Simulation summary

At the r²SCAN level, the B–B complex (B<sub>Ga</sub>–B<sub>Ga</sub>) in wurtzite GaN (P6<sub>3</sub>mc) (charge +1, C1 symmetry, local vibrational mode: the 12th highest of 13 found about its light atoms, in a phonon gap) (remark: its lab check passed, but had no case like this; further local modes may be missing) shows an isotope shift of the harmonic wavenumber (¹⁰B in place of ¹¹B at both of the defect's B) of 3.7 cm-1.